Simulation summary

Crystal; Space group; Case; Theory; Result
ordered In0.25Al0.75As; Cm; -; DFT (PBEsol); "d_min(In–first shell) 2.590 Å; longest In–neighbour distance in the first coordination sphere 2.625 Å"
Mg3PAs; Pmm2; -; DFT-LDA; "m_h* (harmonic average over directions) 0.559 m0; G_VRH 28.98 GPa; Young's modulus (Voigt–Reuss–Hill average) 73.55 GPa"
Ca2LuTaO6; P4/mmm; -; r2SCAN+D3(BJ); volume 13.6 Å³ per atom
Co3Pt2Cu3; P-4m2; +1.5% uniaxial strain along [001]; BLYP; magnetic moment 0.73 μB/atom